Calculated properties

HSE06 gives the Mg_{Ag} defect (4-fold site) in Ba2Ag3GaAl4 in P-4m2, #115 (dopant: Mg, 16.7%) a D(E) averaged from about 0.4 eV below to about 0.4 eV above E_F of 0.472 states/eV per atom.
HSE06 predicts that a slab model of the (10-10) surface of Li3LaAs2 (t ≈ 11 Å, outermost Li atoms replaced with Cu) has an EA of 4.4 eV.
GAM gives a Cs4CaF5(001) slab in I4/m, #87 (thickness t = 9.0 Å) (remark: doubtful: it includes the strain energy of another functional's geometry) a specific surface energy of 0.2 J m-2.
PET-OMat-S (machine-learned potential) predicts that the Nb_{Hf} defect in Hf4Co7Ge6 in Im-3m, #229 (substitution level 1/8) has a substitution energy E_sub of 1.1 eV.
r²SCAN+D4 predicts that the (110) surface of MgCdTe2 in Pmc21 (11.9 Å film) has an EA of 3.5 eV.
r2SCAN gives the (11-20) surface of MgZr3Rh4 in R-3m (9.1 Å film) an E_vac − E_F of 4.1 eV.
B3PW91 gives Rb2MgZnAu2Te4 in C222, #21 (remark: doubtful: it includes the strain energy of another functional's geometry) a ΔH_mix relative to RbMgAuTe2 (Cmme) and RbZnAuTe2 (Cmme) of -0.020 meV/atom.
BEEF-vdW predicts that the Sb_{As} defect (site 2 of 3) in Ca2TiNi3As4 in C222, #21 (substitution level 1/12) has a D(E) averaged from about 0.4 eV below to about 0.4 eV above E_F of 0.495 states/eV per atom.
r2SCAN gives a RbKMnF6(110) slab in F-43m, #216 (thickness t = 11.8 Å) a maximum local spin moment of 2.572 Bohr magnetons.
MGGAC predicts that P substituting for Si (site 1 of 10) in GeSi13C2 in Cm (1 in 26) has a D(E) averaged from about 0.4 eV below to about 0.4 eV above E_F of 0.102 states/eV per atom.
PET-OMat-S (machine-learned potential) gives Fe4PdNi7 in P-1, #2 an atomic volume of 12 A^3/atom.
r2SCAN gives the Ni_{Pd} defect in Sc3Pd2Zn7 in C2/m, #12 (substitution level 1/6) a substitution energy E_sub of 0.8 eV.
r2SCAN gives the neutral Va_{Mg} defect (next to 1 Ir, 3 Mg and 12 Zn) in Mg3IrZn8 in Cm, #8 (36-atom supercell) a mean radial displacement of the defect's first coordination shell (positive outward) of -0.024 angstrom and a maximum atomic displacement in the host lattice of 0.100 angstrom.
r2SCAN gives Nb8Zn2C4AsP in Imm2, #44 a D(E) averaged from about 0.4 eV below to about 0.4 eV above E_F of 0.329 states/eV per atom and a ΔH_mix relative to Nb4ZnC2P (P-6m2) and Nb4ZnC2As (P-6m2) of 3.595 meV/atom.
PBEsol predicts that Rb2Na2MgCd3Bi4 in Fmm2, #42 has an atomic volume of 33 A^3/atom.
HSE06 predicts that a Sc4AsS3(100) slab in I4/mmm, #139 (thickness t = 13.1 Å) (remark: doubtful: it includes the strain energy of another functional's geometry) has a specific surface energy of 0.6 J m-2.
HSE06 gives CoPtNi2Si5 in P3m1, #156 a calculated electronic band gap of 0.0 eV.
HSE06 predicts that the Ca_{Ba} defect (5-fold site) in Ba2YO3F in P4/nmm, #129 (substitution level 1/8) (remark: doubtful: it includes the strain energy of another functional's geometry) has a substitution energy E_sub of 0.3 eV.
PBEsol gives a neutral Pt vacancy in Pt3Cu5 in R-3m (32-atom cell, Cu-rich) a defect formation energy of 1.7 eV.
HSE06 gives the (100) surface of Co2Pt2Cu3 in C2/m (10.2 Å film) a D(E) averaged from about 0.2 eV below to about 0.2 eV above E_F of 0.378 states/eV per atom, a spin polarization near E_F of -27.26 % and a maximum local spin moment of 2.460 Bohr magnetons.
LDA gives a NaHgSe(010) slab in C2/m, #12 (thickness t = 13.4 Å) an EA of 3.6 eV.
PET-MAD-S 1.6 (machine-learned potential) predicts that Mo3WSb6 in Cm, #8 has a bulk modulus B of 92 GPa.
r2SCAN gives a Sr2Zn2GeSn(11-20) slab in P-6m2, #187 (thickness t = 8.9 Å) an EA of 3.1 eV.
rSCAN predicts that the Bi_{Te} defect (site 6 of 7) in Nb2W2SeTe7 in P3m1, #156 (substitution level 1/21) has a D(E) averaged from about 0.4 eV below to about 0.4 eV above E_F of 0.490 states/eV per atom.